Computed values

Formula, Space group, Functional, Remark, Result
monolayer GeS supported on Pt(100), -, r2SCAN+rVV10 with HSE06 band edges, "the sheet didn't stay whole; this method failed a lab check: a barrier's change between two contacts, against spectra", n-type Schottky barrier height 1.01 eV; p-type Schottky barrier height 1.39 eV
ZrSe2/SiH bilayer, -, HSE06 with r2SCAN's spin-orbit shift, -, calculated band gap Eg of SiH 2.91 eV; calculated band gap Eg of ZrSe2 1.08 eV
MoSeS/MoSeTe bilayer, -, HSE06 with r2SCAN's spin-orbit shift, -, calculated band gap Eg of MoSeTe 1.59 eV; calculated band gap Eg of MoSeS 1.94 eV
BaAg2(011) [Imma]/MoTe2(001) [P21/m], -, r2SCAN+rVV10, -, work of separation (WoS) 0.921 J m⁻²; closest atomic contact across the interface 3.22 Å; work function of BaAg2 minus that of MoTe2 -2.42 eV
BaSb2O6(10-12) [P-31m]/KF(100) [Fm-3m] heterojunction, -, r2SCAN+rVV10 with HSE06 band edges, -, valence band offset ΔEv (positive if lower in KF) 1.41 eV; conduction band offset ΔEc (positive if lower in KF) -2.12 eV
Ta(110) [Im-3m] on top of CuI(110) [F-43m], -, r2SCAN+rVV10 with HSE06 band edges, this method failed a lab check: a barrier's change between two metals on one substrate, n-type Schottky barrier height 1.09 eV; p-type Schottky barrier height 1.46 eV
Zn2SnO4(101) [Imma] [spinel (111)]/GaS(0001) [P63/mmc] heterojunction, -, r2SCAN+rVV10 with HSE06 band edges, -, valence band offset ΔEv (positive if lower in GaS) 0.513 eV; conduction band offset ΔEc (positive if lower in GaS) 1.05 eV
RbBr(110) [Fm-3m]/Al2O3(01-12) [R-3c], -, r2SCAN+rVV10, -, work of separation (WoS) 0.467 J m⁻²; closest atomic contact across the interface 2.61 Å; interface dipole -1.16 eV
α-FeSi2 contact on Ge(111), -, r2SCAN with HSE06 band edges, -, n-type Schottky barrier height 0.705 eV; p-type Schottky barrier height -0.0519 eV
"ZnSe/Hg0.625Cd0.3125Mg0.0625S interface, coherently strained to (001)-oriented ZnSe", -, HSE06 + SOC, -, conduction band offset ΔEc (positive if lower in ZnSe) -1.44 eV; valence band offset ΔEv (positive if lower in Hg0.625Cd0.3125Mg0.0625S) 0.0792 eV; calculated band gap Eg of ZnSe 2.32 eV; calculated band gap Eg of Hg0.625Cd0.3125Mg0.0625S 0.963 eV
TiP2S6(110) [Fdd2]/ZrGeO4(001) [I41/a] heterojunction, -, r2SCAN+rVV10 with HSE06 band edges, -, valence band offset ΔEv (positive if lower in ZrGeO4) 2.27 eV; conduction band offset ΔEc (positive if lower in ZrGeO4) -1.23 eV
AlP(110) [F-43m]/Ca2Nb2O7(110) [Fd-3m] heterojunction, -, r2SCAN+rVV10 with HSE06 band edges, -, valence band offset ΔEv (positive if lower in Ca2Nb2O7) 1.60 eV; conduction band offset ΔEc (positive if lower in Ca2Nb2O7) 0.934 eV
Nb2GaC(0001) [P63/mmc]/TaN(100) [Fm-3m], -, r2SCAN+rVV10, -, work of separation (WoS) 3.68 J m⁻²; closest atomic contact across the interface 2.07 Å; work function of Nb2GaC minus that of TaN 1.65 eV
Fm-3m RbF(100) on F-43m GaAs(100), -, r2SCAN+rVV10 with HSE06 band edges, -, valence band offset ΔEv (positive if lower in GaAs) -5.14 eV; conduction band offset ΔEc (positive if lower in GaAs) 1.29 eV
"Fm-3m Al(111) on P6/mmm ThNi2(10-11), fit 2", -, r2SCAN+rVV10, -, work of separation (WoS) 2.95 J m⁻²; closest atomic contact across the interface 2.32 Å; work function of Al minus that of ThNi2 0.791 eV
BaAl2Te4(100) [P4/nbm]/TiO2(110) [P42/mnm], -, r2SCAN+rVV10, -, work of separation (WoS) 0.242 J m⁻²; closest atomic contact across the interface 2.89 Å; interface dipole 0.239 eV
Na(110)/ZrO2(001) (tetragonal zirconia type), -, r2SCAN+rVV10, this method failed a lab check: a work of adhesion's change between two substrates, interfacial cleavage energy 0.770 J m⁻²; work of adhesion (limited to the metal's work of cohesion) 0.526 J m⁻²; Young's contact angle 0 °
YOI/PtO2 bilayer, -, r2SCAN+rVV10, -, interfacial binding energy (Eb) 13.4 meV/Å^2; van der Waals gap 3.19 Å; interface dipole -0.151 eV
Fm-3m PbSe(100) on Fm-3m Xe(100), -, r2SCAN+rVV10 with HSE06 band edges, -, valence band offset ΔEv (positive if lower in Xe) 3.63 eV; conduction band offset ΔEc (positive if lower in Xe) -3.03 eV
Ta2NbTe6, C2/m, r2SCAN+rVV10, -, magnetic moment 0.0 μ_B/atom
LaLuO3(001) [Pnma]/Cu2O(110) [Pn-3m] heterojunction, -, r2SCAN+rVV10 with HSE06 band edges, -, valence band offset ΔEv (positive if lower in Cu2O) -1.89 eV; conduction band offset ΔEc (positive if lower in Cu2O) 2.72 eV
TiTe2(0001) [P-3m1]/RbNdS2(10-14) [R-3m], -, r2SCAN+rVV10, -, closest atomic contact across the interface 3.50 Å; interface dipole 0.591 eV
Si3N4(10-10) [P31c]/VFeSb(110) [F-43m] heterojunction, -, r2SCAN+rVV10 with HSE06 band edges, -, valence band offset ΔEv (positive if lower in VFeSb) -1.55 eV; conduction band offset ΔEc (positive if lower in VFeSb) 3.15 eV
Pnma CaH2(100) on I-42d CuInSe2(110), -, r2SCAN+rVV10 with HSE06 band edges, -, valence band offset ΔEv (positive if lower in CuInSe2) -1.20 eV; conduction band offset ΔEc (positive if lower in CuInSe2) 2.18 eV
TmOI(001) [P4/nmm]/CaCd2P2(0001) [P-3m1] heterojunction, -, r2SCAN+rVV10 with HSE06 band edges, 4f levels left out, valence band offset ΔEv (positive if lower in CaCd2P2) -2.51 eV; conduction band offset ΔEc (positive if lower in CaCd2P2) -0.111 eV
Pd(001)/B-type pentoxide-type Ta2O5(110), -, r2SCAN+rVV10, -, interlayer distance at the interface 1.96 Å
Ir(001)/rock salt-type BaO(001), -, r2SCAN+rVV10 with HSE06 band edges, -, n-type Schottky barrier height 1.90 eV
AgInS2(110) [I-42d]/BaSnO3(110) [Pm-3m], -, r2SCAN+rVV10, -, work of separation (WoS) 1.47 J m⁻²; closest atomic contact across the interface 2.19 Å; interface dipole 0.708 eV
Pm-3m YPd3(110) on F-43m ZnSe(110), -, r2SCAN+rVV10, -, closest atomic contact across the interface 2.52 Å; interface dipole -0.965 eV
CuAlO2(01-12) [R-3m]/Ga2O3(100) [C2/m] heterojunction, -, r2SCAN+rVV10 with HSE06 band edges, -, valence band offset ΔEv (positive if lower in Ga2O3) 3.04 eV; conduction band offset ΔEc (positive if lower in Ga2O3) 2.37 eV
"YCrO3(100) [Pnma]/Si(110) [Fd-3m] heterojunction, fit 2", -, r2SCAN+rVV10 with HSE06 band edges, -, valence band offset ΔEv (positive if lower in Si) -2.40 eV; conduction band offset ΔEc (positive if lower in Si) 0.916 eV
AgYTe2(100) [P-421m]/WSe2(0001) [P63/mmc], -, r2SCAN+rVV10, -, work of separation (WoS) 0.188 J m⁻²; closest atomic contact across the interface 3.68 Å; interface dipole -0.0576 eV